Cs2CuH3 [P6_3/mmc] | r2SCAN+rVV10 | effective mass of conduction electrons within the a–b plane: 6.7 mₑ | me* along c: 0.42 mₑ
Ni2Pt [Cmcm] | r²SCAN | mean Ni Bader volume: 10.2 Å3 | mean Pt Bader volume: 16.5 Å3